First-principles data

[PBEsol] Ge3STe2 (Cm), (010) surface, 6.1 Å film: average nearest-neighbor distance ⟨d_NN⟩ = 2.544 Å, z_max − z_min of the slab's atomic positions = 4.123 Å, shortest nearest-neighbor distance = 2.229 Å
[PBE] ZrIr3, (111) film, about 9 Å thick, with Ru for the outermost Ir: average nearest-neighbor distance ⟨d_NN⟩ = 2.732 Å, separation of the outermost nuclei along the surface normal = 6.800 Å, first-neighbor distance from a substitutional site to the film's host atoms = 2.727 Å
[PBE] ordered Ga0.4Al0.6 (C2/m, #12), (010) face, 7.4 Å thick: average nearest-neighbor distance ⟨d_NN⟩ = 2.799 Å, z_max − z_min of the slab's atomic positions = 5.789 Å, shortest nearest-neighbor distance = 2.762 Å
[PBEsol] ZrWC2 (P-6m2, #187), (11-20) face, 9.1 Å thick: average nearest-neighbor distance ⟨d_NN⟩ = 2.126 Å, z_max − z_min of the slab's atomic positions = 7.923 Å, shortest nearest-neighbor distance = 1.985 Å
[PBE] TiNbN2 (P-6m2), (11-20) surface, 4.4 Å film: average nearest-neighbor distance ⟨d_NN⟩ = 1.990 Å, z_max − z_min of the slab's atomic positions = 2.828 Å, shortest nearest-neighbor distance = 1.940 Å
[PBEsol] HfZrNbN3 (I4mm), (110) surface, 6.7 Å film: average nearest-neighbor distance ⟨d_NN⟩ = 2.159 Å, z_max − z_min of the slab's atomic positions = 4.695 Å, shortest nearest-neighbor distance = 2.017 Å
[PBEsol] SrNiO2 (Cmcm, #63), (001) face, 3.7 Å thick: average nearest-neighbor distance ⟨d_NN⟩ = 1.964 Å, z_max − z_min of the slab's atomic positions = 2.229 Å, shortest nearest-neighbor distance = 1.815 Å
[LDA] TiTaNbC3 (P3m1, #156), (11-20) face, 7.7 Å thick: average nearest-neighbor distance ⟨d_NN⟩ = 2.098 Å, z_max − z_min of the slab's atomic positions = 6.234 Å, shortest nearest-neighbor distance = 2.017 Å